{"compound": "SiClF adsorbate on the silicon-terminated (112) face of tetragonal-phase WSi2", "method": "RPBE//rev-vdW-DF2", "remark": "the same calculation in rev-vdW-DF2 missed its lab check", "formation energy (against HF(g), SiH4(g), HCl(g) and H2(g)) [eV]": -1.92}
{"compound": "F dopant at the O site of amorphous Ga-Zn-O with cation ratio Ga:Zn = 1:1", "system": "EF at CBM, vs. ½F2 and ½O2, original O-site coordination: 1 Ga (1.79 Å) + 2 Zn (1.90, 1.95 Å)", "method": "DD-PBE0", "remark": "a learned potential made the glass; not checked against measurements; one site in one model; includes a lasting rearrangement of the glass", "formation energy (charge -1) [eV]": -0.11}
{"compound": "adsorbed CH3NCH on Al/Ni-terminated NiAl(110)", "method": "rev-vdW-DF2", "remark": "this method missed its lab check", "formation energy (against CH4(g), NH3(g) and H2(g)) [eV]": 2.13}
{"compound": "a-InGaZnO4:O_i", "system": "site forming a peroxide in charge state 0, one O bonded to Ga (1.91 Å) and In (2.63 Å), the other to two In (2.17 and 2.24 Å), Fermi level at the CBM, relative to ½O2", "method": "DFT-HSE06", "remark": "a learned potential made the glass; not checked against measurements, and a related check on crystals missed; a single hole may be bound too weakly; one site in one model; includes a lasting rearrangement of the glass; a lower form of another sort isn't counted", "formation energy (charge -1) [eV]": 0.29}
{"compound": "O-vacancy defect near the interface of an amorphous HfO2 film on amorphous InGaZn4O7", "system": "with the Fermi level at the a-InGaZn4O7 VBM and O2 molecules as reference state, 0.6 Å into a-InGaZn4O7 from interface 1, bonds to 1 gallium, 1 hafnium and 1 zinc", "method": "HISS", "remark": "one site in one model; not checked against measurements", "formation energy (charge 0) [eV]": 5.02}
{"compound": "interstitial O near the interface of SiO2 on Si(110)", "system": "0.7 Å into the Si from interface 1, bonded to 2 Si at charge 0, Fermi level at the VBM of Si, against O2 molecules", "method": "HISS", "remark": "one site in one model; not checked against measurements", "formation energy (charge 0) [eV]": -3.20}
{"compound": "Al(C2H5)I* on Al-terminated Al3Ta(110)", "method": "rev-vdW-DF2", "remark": "this method missed its lab check", "formation energy (against Al(s), CH4(g), HI(g) and H2(g)) [eV]": -0.75}
{"compound": "Ir(MeCp) adsorbed on Ir(111)", "method": "RPBE//rev-vdW-DF2", "remark": "the same calculation in rev-vdW-DF2 missed its lab check", "formation energy (against Ir(s), CH4(g) and H2(g)) [eV]": 6.71}
{"compound": "Al(C2H5) adsorbate on γ-phase TiAl(110) with Al termination", "method": "optB88-vdW//rev-vdW-DF2", "remark": "the same calculation in rev-vdW-DF2 missed its lab check", "formation energy (against Al(s), CH4(g) and H2(g)) [eV]": 0.36}
{"compound": "amorphous indium gallium zinc oxide (In:Ga:Zn = 2:1:1 in atomic ratio) with interstitial fluorine", "system": "site of a twofold-coordinated fluoride anion at charge -1, F–Ga and F–In distances of 1.99 and 2.19 Å respectively, Fermi energy at the conduction band edge, with respect to ½F2", "method": "HISS", "remark": "a learned potential made the glass; not checked against measurements; one site in one model", "formation energy (charge -1) [eV]": -3.54}
{"compound": "atomic C adsorbed on Rh(211) precovered with 7.5 O per nm²", "system": "1.07 nm² cell", "method": "rev-vdW-DF2", "remark": "this method missed its lab check on clean surfaces; the layer rearranges into a higher form than its reference, and a lower one may exist", "formation energy (against CH4(g) and H2(g)) [eV]": 1.36, "change in adsorption energy from the clean surface (positive if weaker) [eV]": 0.43}
{"compound": "CH2C(CH)O(ads) on Ru(0001)", "method": "r2SCAN+rVV10//rev-vdW-DF2", "remark": "the same calculation in rev-vdW-DF2 missed its lab check", "formation energy (against CH4(g), H2O(g) and H2(g)) [eV]": 3.00}
{"compound": "self-trapped holes (a peroxide at charge +2) in amorphous In-Ga-Zn oxide (In:Ga:Zn = 5:1:3)", "system": "on atoms within a few Å of an O site at the top of the valence band, originally bonded to Zn at 2.00 Å, In at 2.09 Å, In at 2.14 Å, Fermi level at the conduction band minimum, against the perfect film", "method": "DFT-HSE06", "remark": "a learned potential made the glass; not checked against measurements, and a related check on crystals missed; a single hole may be bound too weakly; one site in one model", "formation energy (charge +1) [eV]": 1.55}
{"compound": "H adatom on Mo(110) already carrying 5.3 Br atoms/nm²", "system": "slab area 1.12 × 10⁻¹⁴ cm² per cell", "method": "RPBE//rev-vdW-DF2", "remark": "the same calculation in rev-vdW-DF2 missed its lab check on clean surfaces", "formation energy (against H2(g)) [eV]": -0.44, "change in adsorption energy from the clean surface (positive if weaker) [eV]": 0.14}
{"compound": "incorporated water (one molecule, as H2O or two hydroxyls) in amorphous In-Ga-Zn-O with [In]:[Ga]:[Zn] = 3:1:2", "system": "at a site beside a void where it rests at charge 0 as two hydroxyls, with O bonded to Ga at 1.86 Å, Zn at 2.02 Å, and O bonded to In at 2.11 Å, In at 2.33 Å, Fermi level at the conduction band minimum, against water vapour", "method": "DFT-r2SCAN", "remark": "a learned potential made the glass; not checked against measurements, and a related check on crystals missed; without dispersion; one site in one model", "formation energy (charge 0) [eV]": -1.49}
{"compound": "CoH(tmeda)Cl adsorbed on Co(0001)", "system": "tmeda: tetramethylethylenediamine", "method": "RPBE//rev-vdW-DF2", "remark": "the same calculation in rev-vdW-DF2 missed its lab check; some starts fell apart, so it may be short-lived", "formation energy (against Co(s), CH4(g), NH3(g), HCl(g) and H2(g)) [eV]": 6.39}
{"compound": "atomic H adsorbed on Al-terminated θ-CuAl2(001) precovered with 21.9 Cu per nm²", "system": "1.46 nm² cell", "method": "r2SCAN+rVV10//rev-vdW-DF2", "remark": "the same calculation in rev-vdW-DF2 missed its lab check on clean surfaces; the surface itself rearranges; the layer rearranges into a lower form than its reference; an adsorbed state may be short-lived; the layer is metastable", "formation energy (against H2(g)) [eV]": -0.24, "change in adsorption energy from the clean surface (positive if weaker) [eV]": -0.17}
{"compound": "one added water molecule (whole or as two hydroxyls) in amorphous Ga-Zn oxide (Ga:Zn = 5:1)", "system": "at a site beside a void where it rests at charge 0 as two hydroxyls, with O bonded to Ga at 1.93 Å, Ga at 2.11 Å, Ga at 2.11 Å, and O bonded to Ga at 1.93 Å, Ga at 1.97 Å, Fermi level at the conduction band minimum, against water vapour", "method": "DFT-HSE06", "remark": "a learned potential made the glass; not checked against measurements, and a related check on crystals missed; without dispersion; one site in one model", "formation energy (charge 0) [eV]": -0.49}
{"compound": "CH3C* on Si-terminated TaSi2(10-12)", "method": "optB88-vdW//rev-vdW-DF2", "remark": "the same calculation in rev-vdW-DF2 missed its lab check", "formation energy (against CH4(g) and H2(g)) [eV]": 1.29}
{"compound": "SiHI adsorbed on Mo/Si-terminated tetragonal MoSi2(110)", "method": "RPBE//rev-vdW-DF2", "remark": "the same calculation in rev-vdW-DF2 missed its lab check; some starts fell apart, so it may be short-lived", "formation energy (against SiH4(g), HI(g) and H2(g)) [eV]": -1.16}
{"compound": "Zr(cyclo[CCHCHCHCH])(CH3)2Cp adsorbed on Si-terminated ZrSi2(021) (axes c < a < b)", "method": "rev-vdW-DF2", "remark": "this method missed its lab check", "formation energy (against Zr(s), CH4(g) and H2(g)) [eV]": 9.47}
{"compound": "interstitial F in amorphous In-Ga-Zn oxide (In:Ga:Zn = 1:4:1)", "system": "at a site where it rests at charge -1 as a fluoride ion, with F bonded to Ga at 1.95 Å, In at 2.33 Å, In at 2.38 Å, Fermi level at the conduction band minimum, against ½F2", "method": "DD-PBE0", "remark": "a learned potential made the glass; not checked against measurements; one site in one model", "formation energy (charge -1) [eV]": -4.27}
{"compound": "N occupying the oxygen site in a-Ga2O3", "system": "O site originally coordinated by three Ga at 1.86, 1.86 and 1.91 Å, Fermi level at the CBM, relative to ½N2 and ½O2", "method": "DD-PBE0", "remark": "a learned potential made the glass; not checked against measurements, and a related check on crystals missed; one site in one model; includes a lasting rearrangement of the glass", "formation energy (charge +1) [eV]": 6.14}
{"compound": "amorphous indium gallium zinc oxide (In:Ga:Zn = 4:1:1 in atomic ratio) with interstitial fluorine", "system": "fluoride site at q = -1, F–In bond lengths 2.11, 2.15 and 2.64 Å, EF at the CBM, referenced to ½F2", "method": "DD-PBE0", "remark": "a learned potential made the glass; not checked against measurements; one site in one model", "formation energy (charge -1) [eV]": -3.36}
{"compound": "O_i in a-In-Zn-O (In:Zn = 1:1)", "system": "at a site where it rests at charge 0 as a peroxide ion, with O bonded to Zn at 2.16 Å, In at 2.18 Å, In at 2.30 Å, and O bonded to Zn at 2.16 Å, In at 2.16 Å, In at 2.39 Å, Fermi level at the conduction band minimum, against ½O2", "method": "HISS", "remark": "a learned potential made the glass; not checked against measurements, and a related check on crystals missed; a single hole may be bound too weakly; one site in one model; a lower form of another sort isn't counted", "formation energy (charge -1) [eV]": 0.40}
{"compound": "adsorbed CH3NCHCH on Co/Si-terminated CoSi(100)", "method": "r2SCAN+rVV10//rev-vdW-DF2", "remark": "the same calculation in rev-vdW-DF2 missed its lab check; the slab's lower magnetic state isn't used", "formation energy (against CH4(g), NH3(g) and H2(g)) [eV]": 3.14}
{"compound": "MoH2Cp adsorbed on Si-terminated Mo3Si(110)", "method": "r2SCAN+rVV10//rev-vdW-DF2", "remark": "the same calculation in rev-vdW-DF2 missed its lab check", "formation energy (against Mo(s), CH4(g) and H2(g)) [eV]": 4.56}
{"compound": "EtCp adsorbed on Al-terminated RuAl(100)", "method": "rev-vdW-DF2", "remark": "this method missed its lab check", "formation energy (against CH4(g) and H2(g)) [eV]": 5.76}
{"compound": "adsorbed RhCl(CO) on Al/Rh-terminated RhAl(110)", "method": "RPBE//rev-vdW-DF2", "remark": "the same calculation in rev-vdW-DF2 missed its lab check", "formation energy (against Rh(s), CH4(g), H2O(g), HCl(g) and H2(g)) [eV]": 0.76}
{"compound": "F on O's site in amorphous In-Ga-Zn oxide (In:Ga:Zn = 1:1:4)", "system": "mean over sites, Fermi level at the conduction band minimum, against ½F2 and ½O2", "method": "DFT-r2SCAN", "remark": "a learned potential made the glass; not checked against measurements; some of its traps are shallow in r2SCAN, and may ionise in a larger cell", "formation energy (charge -1) [eV]": 0.84}
{"compound": "O-vacancy defect near the interface of an amorphous Al2O3 film on amorphous InGaZnO4", "system": "a-Al2O3 side, 4.2 Å from interface 2, site with 3 Al nearest neighbors, Fermi level at the valence band maximum of a-InGaZnO4, O2 molecule reference", "method": "DFT-HSE06", "remark": "one site in one model; not checked against measurements", "formation energy (charge +1) [eV]": 2.48}
{"compound": "amorphous indium gallium zinc oxide (In:Ga:Zn = 3:1:1 in atomic ratio) with interstitial chlorine", "system": "averaged over sites, EF = CBM, ½Cl2 reference", "method": "HISS", "remark": "a learned potential made the glass; not checked against measurements", "formation energy (charge -1) [eV]": -1.03}